compound & symmetry & system & method & remark & result \\
\hline
m-HfO₂ & - & complex formed by a S substitutional on O and a Ti substitutional on Hf (SO–TiHf), charge -2, spin 1, on the O site with 3 Hf at a mean 2.08 Å, about C1 symmetry, nucleus: O with 2 Hf at 1.99 to 2.03 Å and 1 Ti at 2.19 Å, 2.19 Å from the atom with the most spin & HSE & - & p-orbital spin population in the atom's PAW sphere -0.001 electrons \\
thermal ALD of Rh on the Rh(100) surface from cyclopentadienylrhodium dicarbonyl and H₂ & - & doses: 10 Pa for 2 s then 100 Pa for 10 s, with 5 s purges & a mean-field microkinetic model on rev-vdW-DF2 (worse than guessing on published processes) & this model missed its lab check; the precursor already loosens a ligand as it lands; the model has no sink for the precursor's carbon, so any that stays limits growth; no sign that the precursor is stable; rests on which adsorbates are assumed to crowd each other; the precursor may go on decomposing, so the real window may end far lower; the film may be impure; the window has gaps & upper edge of the ALD window within the scanned range of 50 to 400 °C 400 °C \\
amorphous In-Ga oxide (In:Ga = 3:1) & - & O atom (bonded to 1 In and 2 Ga; 3.26 Å from the defect) at interstitial H (charge -1; as a hydroxyl; nearest metals In at 2.5 Å, In at 2.5 Å, In at 2.6 Å, In at 2.8 Å and In at 3.2 Å) & LAK on r2SCAN geometries & such values missed their lab check; a learned potential made the glass; metals trap two of the electrons, and in HSE06 such forms are almost never as stable as charge +1; includes a lasting rearrangement of the glass & NQCC C_Q for ¹⁷O 5.88 MHz \\
magnesium- and antimony-doped TiO₂ anatase (2 Mg and 4 Sb in place of titanium in 12 formula units) & - & energetically most favorable arrangement found, stress-free cell (P1̄) & r2SCAN+rVV10 & not checked against measurements & proportion of the valence band edge derived from oxygen states 0.97; titanium character of the conduction-band-edge states 0.89; oxygen character of the conduction-band-edge states 0.09 \\
amorphous indium gallium oxide with an atomic In:Ga ratio of 2:1 & - & O atom (bonded to 3 In; 3.15 Å from the defect) at an O vacancy (charge +2; the missing O was bonded to 3 In; nearest metals In at 2.2 Å, In at 2.3 Å, In at 2.5 Å, In at 3.4 Å and In at 3.4 Å) & LAK on r2SCAN geometries & such values missed their lab check; a learned potential made the glass & NQCC C_Q for ¹⁷O -2.91 MHz \\
zinc-blende GaAs & F-43m & B on Ga's site next to O on As's site, charge +1, Cs symmetry, local vibrational mode: the 3rd highest of 4 & HSE06 at r2SCAN's lattice & the structure may be metastable in r2SCAN & ω_harm (64-site cell, 1 k-point) 469 1/cm \\
an O vacancy with added F near the interface of amorphous La2O3 on amorphous SiO2 & - & 1.8 Å into the amorphous La2O3 from interface 1 & TASK & one site in one model; the glass itself may hold the carrier; includes a wider rearrangement of the stack; the same calculation in HSE06 missed its lab check & E(+1/-1) − EV, with EV of amorphous La₂O₃ 3.98 eV \\
α-Al2O3 & R-3c & Mg on Al's site next to interstitial H, net spin 1 μB at charge -1 and 0 μB at charge -2, in a metastable form at charge -1 & DD-r2SCAN & one charge is never the lowest (negative U); the pair isn't bound at some charges; such barriers missed their lab check, and real ones can be far lower & classical barrier for electron capture at charge state -1 (configuration-coordinate diagram) 0.15 eV; electron capture barrier from Marcus theory (initial charge state -1) 0.10 eV; classical hole capture barrier at charge -2 from the configuration coordinate diagram 1.83 eV; Marcus-theory energy barrier to hole capture, initial charge -2 1.26 eV \\
Si(111) with singly terminated top-layer atoms (5.2 per nm² carrying I instead of H, any others keeping H) & - & recoil ejection of I from the surface, 3.7 eV primary knock-on atom I in the topmost position, 1 I–Si bond to the slab, directed along the normal toward vacuum, 1.15 nm² cell, 0 K, one simulation & r2SCAN molecular dynamics & - & I height change z(22.79 fs) − z(0) 0.52 Å; I height change z(49.19 fs) − z(0) 1.04 Å; I height change z(79.99 fs) − z(0) 1.51 Å; I height change z(123.99 fs) − z(0) 2.01 Å; I height change z(183.39 fs) − z(0) 2.51 Å \\
amorphous Ga2O3 & - & O atom (neighbours Ga at 1.84 Å (which has 4 O), Ga at 1.91 Å (4 O), Ga at 2.01 Å (3 O); 2.95 Å from the defect) at an O vacancy (charge 0; the missing O was bonded to 3 Ga; nearest metals Ga at 1.4 Å, Ga at 1.5 Å, Ga at 2.3 Å, Ga at 3.3 Å and Ga at 3.3 Å) & r2SCAN with a full core hole & such values missed their lab check; a learned potential made the glass & change in oxygen K-edge X-ray absorption onset energy from that of the same atom without the defect 0.69 eV; shift of the intensity-weighted mean energy of the O K-edge absorption vs. the same atom with the defect absent 0.19 eV \\
(101)-oriented alpha-cristobalite SiO₂ with 4.9 Q3 Si-OH surface sites per nm² & - & band of the rock of CH3 bonded to O (6 modes per cell) at the reacting site after the step O-H* + Si(nPr)(OMe)3 → O-Si(OMe)3* + C3H8, lateral cell size 1.6 nm² & r2SCAN+rVV10 & such values missed their lab check in r2SCAN+rVV10; the product may have lower forms & harmonic band position averaged over modes with intensities as weights 1204 1/cm; vibrational wavenumber in the harmonic approximation with hydrogen exchanged for deuterium 929 1/cm \\
ZnTe & F-43m & interstitial H, net spin 0 μB at charge +1 and 1 μB at charge 0 & DD-r2SCAN + one-dimensional multiphonon theory with HSE06 coupling & one charge is never the lowest (negative U); other routes probably dominate; such values missed their lab check badly, and real capture can be far faster & direct MPE hole capture cross section at 300 K (initial charge 0) 4.1e-24 cm² \\
OH-terminated m-ZrO₂(1̄11) (4.5 bridging OH nm⁻²) & - & C atom (bonded to 3 H and N; one of 4 alike) of intact adsorbed Hf(NEtMe)4, areal coverage of 0.75 per square nanometer & PBEsol ΔSCF on r2SCAN+rVV10 geometries & its lab check passed, but had no case like this; at best metastable, as a reacted form is lower; a bond of the surface opens & C 1s core-level binding energy (CLBE, from the surface's pre-adsorption vacuum level, aligned to one measured peak) 289.56 eV \\
amorphous mixed oxide of indium, gallium and zinc in the atomic proportions 5:1:3 & - & O atom (bonded to 1 Ga and 2 Zn; 3.61 Å from the defect) at an O vacancy holding one H (charge -1; as H on metal; the missing O was bonded to 4 In; nearest metals In at 1.7 Å, In at 1.8 Å, In at 2.2 Å, In at 2.4 Å and Zn at 3.2 Å) & HSE06 on r2SCAN geometries & such values missed their lab check; a learned potential made the glass; it may ionize in a larger cell; metals trap two of the electrons, and in HSE06 such forms are almost never as stable as charge +1 & NQCC C_Q for ¹⁷O 5.40 MHz \\
the reaction MoP(PF3)4* → Mo(PF3)4* + P* on Mo/N-terminated β-Mo2N(001) & - & - & optB88-vdW//rev-vdW-DF2 & this method puts whole depositions too far uphill; a pose with a barely broken bond is lower & reaction energy at infinite separation of the adsorbed species -1.05 eV \\
BN & F-43m & Be on B's site next to C on N's site, charge -1, C3v symmetry, atom: the defect's C, with 3 B and 1 Be as neighbours & HSE06 at r2SCAN's lattice & - & Einstein wavenumber ν̃_E in the stiffest direction with the remaining atoms held fixed 991 1/cm \\
amorphous indium zinc oxide with an atomic In:Zn ratio of 2:1 & - & In atom (bonded to 6 O; 3.61 Å from the defect) at an O vacancy with one H 2.8 Å away (charge -1; as H on metal; the missing O was bonded to 3 In; the metals nearest to the vacant site are In at 1.4 Å, Zn at 2.0 Å, Zn at 2.4 Å, In at 2.5 Å and Zn at 3.2 Å) & HSE06 on r2SCAN geometries & such values missed their lab check, which had only other elements; a learned potential made the glass; the structure isn't a minimum in HSE06; it may ionize in a larger cell; metals trap two of the electrons, and in HSE06 such forms are almost never as stable as charge +1; the sign means little, as η is near 1 & ¹¹⁵In quadrupole coupling C_Q (eQV_zz/h) 170 MHz \\
the gas-phase protolysis Al(CH3)2Cl + (CH3)2NNH2 → Al(CH3N(CH3)NH)(CH3)Cl + CH4 & - & - & transition-state theory with Eckart tunneling on PW6B95-D3(BJ)//ωB97X-D3(BJ) & the same calculation in ωB97M-V missed its lab check on rates & base-10 logarithm of the limiting high-pressure rate constant k∞ in cm³ molecule⁻¹ s⁻¹ at 100 °C -17.2; base-10 logarithm of the limiting high-pressure rate constant k∞ in cm³ molecule⁻¹ s⁻¹ at 200 °C -16.9; base-10 logarithm of the limiting high-pressure rate constant k∞ in cm³ molecule⁻¹ s⁻¹ at 300 °C -16.6; base-10 logarithm of the limiting high-pressure rate constant k∞ in cm³ molecule⁻¹ s⁻¹ at 400 °C -16.4 \\
gas-phase dissociative electron attachment e⁻ + Hf(vinyl)4 → Hf(vinyl)3 + C2H3⁻ & - & - & CCSD(T)//ωB97X-D3(BJ) & not checked against measurements & thermochemical threshold at 0 K 3.04 eV \\
amorphous mixed oxide of indium, gallium and zinc in the atomic proportions 2:1:3 & - & H atom (neighbours In at 1.74 Å (which has 4 O); nearest O at 2.39 and 2.64 Å) at an O vacancy holding two H (charge 0; as two H on metals; the missing O was bonded to 4 In; nearest metals In at 2.2 Å, In at 2.3 Å, In at 2.4 Å, In at 2.8 Å and Zn at 3.0 Å) & LAK on r2SCAN geometries & such values missed their lab check, which had only other elements; a learned potential made the glass & NQCC C_Q for ²H 0.059 MHz; EFG asymmetry parameter η 0.02 \\
Si0.5Ge0.5(100), with OH on each dimer's Si and H on its Ge, on alternate sides of the row & - & F atom (bonded to Si of the surface) of reacted XeF2 (split into Xe (with no bond to the surface), F (on Ge) and F (on Si)), coverage 0.82 per nm² & HSE06 ΔSCF on r2SCAN+rVV10 geometries & not checked against measurements; one random arrangement of the alloy; other products may be lower & F 1s binding energy shift relative to F bonded to Xe in gas-phase XeF₂ -1.02 eV \\
Cu on In's site with added H near the interface of amorphous HfO2 on amorphous In2O3 & - & 3.2 Å into the amorphous In2O3 from interface 1 & HSE & one site in one model; a metastable level; the glass itself may hold the carrier; includes a wider rearrangement of the stack; involves a charge at which the stack's own anions bond to each other; its depth differs with its charge; not checked against measurements & E(+3/+2) − EV, with EV of amorphous In₂O₃ 1.54 eV \\
wurtzite AlN & - & complex formed by a Zn substitutional on Al and an Al vacancy (ZnAl–VAl), charge -1, spin 3/2, about Cs symmetry, nucleus: N with 2 Al at 1.83 to 1.84 Å and 1 Zn at 1.97 Å, with the most spin & PBEsol on HSE06 geometries & - & isotropic hyperfine parameter A_iso of ¹⁴N 7.80 MHz; ¹⁴N dipolar HFCC A_dip (A∥ = A_iso + 2A_dip) 9.87 MHz; e²Qq/h (¹⁴N) 4.21 MHz; spin density integrated over the atom's Voronoi cell 0.703 electrons \\
Σ7 (0001) twist grain boundary in hcp Ti & - & - & r²SCAN & - & nearest-neighbour Ti–Ti spacing (minimum) 2.61 Å \\
gaseous SbCl3(py) & - & name: trichloro(pyridine)antimony & ωB97M-V//ωB97X-D3(BJ) & - & Cl 3p contribution to the hole orbital after ionisation without geometry relaxation 39 %; Sb 5s contribution to the hole orbital after ionisation without geometry relaxation 19 %; Sb 5p contribution to the hole orbital after ionisation without geometry relaxation 18 %; N 2p contribution to the hole orbital after ionisation without geometry relaxation 14 %; √⟨r²⟩ of the orbital emptied upon vertical ionization 2.4 Å \\
4H-SiC(0001), with one OH on each top Si atom & - & ordered monolayer of the aminosilane C12H29NSi (O-H* + R-SiMe2(NMe2) → O-SiMe2R* + HNMe2, R = octyl), 2.04 molecules per nm², 1 per cell & optB88-vdW on rev-vdW-DF2 geometries & this kind of calculation missed its lab check; on the hexagonally stacked one of this polytype's two terraces; such changes were mostly too negative; the uncoated slab has two close forms, which differ in work function & surface-dipole contribution to the work function change on coating (vacuum-level step, no band bending) 0.05 eV \\
gas-phase dissociative ionization e⁻ + Fe(CO)₃(thf) → Fe(CO)₃ + THF⁺ + 2 e⁻ & - & thf: tetrahydrofuran & r2SCAN-D4//ωB97X-D3(BJ) & not checked against measurements & thermochemical threshold at 0 K 10.05 eV \\
Ir(EtCp)(chd) adsorbed on Ir(111) precovered with 3.7 NH per nm² & - & 1.61 nm² cell, chd: 1,3-cyclohexadiene & rev-vdW-DF2 & this method missed its lab check on clean surfaces; the layer has a lower arrangement that the search missed; the search may have missed a lower arrangement of the layer & E_ads (negative if bound) -0.94 eV \\
RuCp2 adsorbed on GaN(10-10), with one F on each top Ga and one H on each top N & - & adsorbed as the whole molecule, 1.01 per square nanometre & RPBE-D3//r2SCAN+rVV10 & not checked against measurements; the gap nearly closes, so it's sensitive to the cell and method & adsorption energy E_ads (negative = exothermic) -0.54 eV \\
hydrogen interstitial close to the amorphous HfO₂/amorphous Al₂O₃ interface & - & within amorphous Al₂O₃, 1.0 Å off interface 1, attached to 1 O in charge state q = +1, to 1 Al and 1 Hf in charge state q = -1 & HSE & one site in one model; this method missed its lab check & E(+1/-1) − EV, with EV of amorphous HfO₂ 3.73 eV; trap depth below the conduction band of amorphous HfO₂, +1/-1 transition 1.82 eV; E(+1/-1) − EV, with EV of amorphous Al₂O₃ 3.85 eV; trap depth below the conduction band of amorphous Al₂O₃, +1/-1 transition 1.59 eV \\
a-HfO₂/a-InGa₃Zn₂O₈ stack & - & added N atom (bonded to 1 N at 1.25 Å and 2 Ga at 1.88 to 1.92 Å; 1.1 Å into the amorphous InGa3Zn2O8 from the interface) at an O vacancy with 2 N in place of 2 O beside it (charge +6; 0.5 Å into the amorphous InGa3Zn2O8 from the interface) in a stack & PBEsol ΔSCF on HSE06 geometries & atoms' shifts narrowly missed their lab check; one small model of the interface; includes a wider rearrangement of the stack; an unsure alignment; atoms move off their sites; the defect has rebonded away from its first site; a final state kept from drawing electrons into an empty level & N 1s peak position (binding energy, amorphous InGa₃Zn₂O₈ VBM at zero, calibrated to one experimental peak) 398.32 eV \\
transition state for diffusion of O into the Si-terminated hexagonal MoSi2(10-11) surface & - & the weakest-bound atom of a 5.6 O atoms/nm² adlayer (4 per cell), others kept on the surface, between its most stable site within 2.15 Å below the surface and that 2.15–4.3 Å deep & rev-vdW-DF2 & rough, as the saddle is mainly a motion of other atoms & frozen-host vibration frequency of the oxygen atom for the softer of its two modes transverse to the path 490 1/cm; ν⊥(O) (higher of two modes perpendicular to the path, fixed host) 634 1/cm \\